Computed values

r2SCAN+rVV10 run on α-cristobalite SiO2(101) with 4.9 NH2 per nm², surface Si atom (bonded to 3 O, and to O of the adsorbate; 1.5 Å below the adsorbate-free surface's top heavy atom) beside reacted atomic O (turned into H2NO (with NH2 from the slab, on Si)), coverage 0.61 per nm² (remark: one of several forms of this termination; the surface is metastable, as it has a lower form; other products may be lower) finished: shortest bond length Si-O = 1.61 Å, longest bond length Si-O = 1.62 Å, bond length Si-O (to the adsorbate) = 1.64 Å